Q: What does ωB97M-V//ωB97X-D3(BJ) give for gaseous WOCl (name: chlorooxotungsten)?
A: The W 6s character of the orbital vacated on vertical ionization is 43 %, the W 5d character of the orbital vacated on vertical ionization is 36 %, the O 2p character of the orbital vacated on vertical ionization is 10 %, the Cl 3p character of the orbital vacated on vertical ionization is 5 %, the fraction of the vertically ionized orbital outside the occupied free-atom shells is 6 % and the r$_{rms}$ of the orbital vacated on vertical ionisation is 1.6 Å.

Task: estimate the binary-encounter-Bethe (BEB) theory on Hartree-Fock orbitals with an ωB97M-V threshold result for gaseous AlCl2(StBu) (name: (tert-butanethiolato)dichloroaluminium) (remark: not checked against measurements).
Answer: total electron ionization cross section at 10 eV 0.105 Å², total electron ionization cross section at 12 eV 0.587 Å², total electron ionization cross section at 15 eV 2.64 Å², total electron ionization cross section at 20 eV 7.88 Å², total electron ionization cross section at 30 eV 15.2 Å² and total electron ionization cross section at 50 eV 21.1 Å²

Task: estimate the PBE0-D3(BJ)//ωB97X-D3(BJ) result for gaseous NbF2Cl3 (name: trichlorodifluoroniobium) (remark: not checked against measurements).
Answer: vertical IE 11.99 eV, IE_ad 10.50 eV, electron affinity (vertical) 1.96 eV, EA_ad 3.01 eV and anion VDE 3.41 eV

Task: estimate the harmonic transition-state theory on r2SCAN+rVV10//rev-vdW-DF2 result for the reaction SiH(CH3)3* → Si(CH3)3* + H* on Ir(111) precovered with 11.6 F per nm² (1.03 nm² cell) (remark: the same calculation in rev-vdW-DF2 missed its lab check on clean surfaces' barriers; any barrier to entering the layer is left out; may be too fast, as any rise to the separated fragments isn't counted).
Answer: log₁₀ of the reaction probability per gas-surface collision at 300 °C, without blocking by the layer 0.0

Q: What does rev-vdW-DF2 give for CCHCHCO on the (111) surface of rhodium?
A: The minimum bond length from adsorbed-species carbon to surface rhodium is 1.94 Å, the minimum bond length from adsorbed-species oxygen to surface rhodium is 2.11 Å, the longest C–C bond in the adsorbed species is 1.45 Å, the carbon–hydrogen bond length in the adsorbate is 1.09 Å and the carbon–oxygen bond length in the adsorbate is 1.28 Å.

Task: estimate the r2SCAN+rVV10 result for a full inhibitor layer of methanethiol (bound by MeSH + OH* → CH3S* + H2O) on amorphous Al$_{2}$O$_{3}$ with 7.2 OH per 100 Å² of surface (lateral cell area 1.11 nm², 4.5 molecules per square nanometre) (remark: one patch of a glass that a learned potential made; the full layer is unfavourable at 200 °C and 100 Pa; the slab has a lower form).
Answer: highest occupied level of the slab relative to vacuum -5.34 eV and conduction band minimum of the slab relative to vacuum -2.37 eV

Task: estimate the DD-RSH-CAM + a hydrogenic model with r2SCAN's band mass result for $\mathrm{La_{Ge}}$ in rhombohedral germanium telluride (remark: spin-orbit coupling matters here, and is left out; less sure for a partly filled d or f shell; this method missed its lab check).
Answer: charge-state transition level (0/+1) referenced to the VBM 0.55 eV and donor ionization energy (0/+1) 0.00 eV

Task: estimate the PBEsol on HSE06 geometries result for As on O's site in monoclinic HfO2 (space group P21/c) (charge +2, spin 1/2, on the O site with 3 Hf at a mean 2.08 Å, about C1 symmetry, nucleus: O with 4 Hf at 2.13 to 2.28 Å, 2.79 Å from the atom with the most spin) (remark: this charge is never the stable one).
Answer: ¹⁷O isotropic hyperfine coupling constant -16.0 MHz, axial component of the ¹⁷O hyperfine tensor, (A∥ − A$_{iso}$)/2 -6.27 MHz, ¹⁷O nuclear quadrupole coupling e²Qq/h 0.69 MHz and spin density integrated over the atom's Voronoi cell 0.048 electrons